Computed values

We ran DFT-r2SCAN on N replacing O near the interface of SiO2 on the polar Al0.25Ga0.75N surfaces (1.1 Å into the amorphous SiO2 from interface 1, the metal face, (0001), of Al0.25Ga0.75N against SiO2, at a site bonded to 1 Al + 1 Si) (remark: one site in one model; shallow levels aren't counted) and found that its preferred charge state in the p-type limit (Fermi level at the Al0.25Ga0.75N VBM) is 2 e and its q(E_F = E_CBM), Al0.25Ga0.75N is -1 e.